Simulation summary

PdSe6I2 (space group P-1), sheet, 2 layers by r²SCAN+D3(BJ) -> ionization potential 5.7 eV
OsCs2Cl5Br (space group I4mm, no. 107), S_Br center, sublattice concentration 1/4 by r²SCAN-L -> net spin moment of the cell 9 μB, largest spin moment on one atom 1.627 μB
ZnAg4La (space group F-43m, no. 216), Zr_La center, sublattice concentration 1/4 by MACE-MPA-0 (machine-learned potential) -> substitution energy 1.6 eV
Ti3RuZn2, (101) film, about 9 Å thick ({310} on the underlying cubic axes), with Zr for the outermost Ti by WC (remark: doubtful) -> largest spin moment on one atom 0.708 μB